1. Ti2Sn [P-62m]: DFT (PBEsol) density of states within about 0.2 eV of the Fermi level 1.184 states/eV per atom, Drude plasma energy (mean over directions) 2.202 eV, Drude plasma energy (in the basal plane) 2.378 eV, Drude plasma energy (along c) 1.800 eV, resistivity times mean free path, ρλ (mean over directions) 19.45 10⁻¹⁶ Ω m², resistivity times mean free path, ρλ (in the basal plane) 17.43 10⁻¹⁶ Ω m²
2. Ga2NP [R3m, #160], +1% strain applied along the [1-100] axis: TASK density of states within about 0.2 eV of the Fermi level 0.040 states/eV per atom
3. CaMnAs [P4/nmm]: HSE06+D3(BJ) density of states within about 0.2 eV of the Fermi level 0.146 states/eV per atom, spin polarisation near the Fermi level -98.83 %, largest spin moment on one atom 4.198 μB
4. CaSc3 [P-6m2]: HSE12s density of states within about 0.2 eV of the Fermi level 1.365 states/eV per atom, mean Fermi velocity 1.680 10⁵ m/s
5. Ni2AgGe [P4/mmm, #123]: DFT (PBEsol) density of states within about 0.2 eV of the Fermi level 0.710 states/eV per atom, mean Fermi velocity 3.169 10⁵ m/s, shear modulus (Hill average) 38.17 GPa, Young's modulus (Hill average) 106.6 GPa, elastic constant C11 257.8 GPa, elastic constant C12 87.65 GPa
6. SrNiAuCd [R3m], +3% biaxial strain in the (11-20) plane: r2SCAN meta-GGA density of states within about 0.2 eV of the Fermi level 0.433 states/eV per atom, mean Fermi velocity 5.547 10⁵ m/s, mean in-plane stress, positive in tension 1.925 GPa
7. AuAl [Pnma, #62]: DFT-LDA density of states within about 0.2 eV of the Fermi level 0.235 states/eV per atom
8. LaRhAs [I41md, #109], (001)-plane biaxial strain: -0.75%: r²SCAN+SOC density of states within about 0.2 eV of the Fermi level 0.514 states/eV per atom, energy relative to the unstrained cell 0.930 meV/atom, mean in-plane stress, positive in tension -0.859 GPa
9. TiAgB [Cmcm, #63]: DFT (PBEsol) density of states within about 0.2 eV of the Fermi level 0.400 states/eV per atom, shear modulus (Hill average) 112.6 GPa, Young's modulus (Hill average) 277.3 GPa, Poisson's ratio (Hill average) 0.231, longitudinal speed of sound in a polycrystal 6.555 km/s, transverse speed of sound in a polycrystal 3.877 km/s
10. HfTiOS [P-3m1, #164]: MVS density of states within about 0.2 eV of the Fermi level 0.548 states/eV per atom
11. CoNiCuAl2 [P3m1]: vdW-DF-cx density of states within about 0.2 eV of the Fermi level 0.572 states/eV per atom
12. Nb5In [P4/mmm, #123]: r2SCAN meta-GGA density of states within about 0.2 eV of the Fermi level 0.766 states/eV per atom